DFT results

[r²SCAN+rVV10] CuGa3P2S2 (space group P-4m2) (remark: without LO-TO splitting): top zone-centre optical mode = 395 cm⁻¹